Computed values

crystal, system, functional, remark, ¹⁷O quadrupole coupling C_Q (eQV_zz/h) [MHz]
amorphous-phase InGaZnO₄, "O atom (bonded to 1 Ga and 2 Zn; 3.55 Å from the defect) at an O vacancy (charge +2; the missing O was bonded to 1 In, 1 Ga and 1 Zn; nearest metals In at 2.1 Å, Zn at 2.2 Å, Ga at 2.4 Å, Zn at 2.9 Å and Zn at 3.0 Å)", LAK on r²SCAN geometries, such values missed their lab check; a learned potential made the glass, 4.17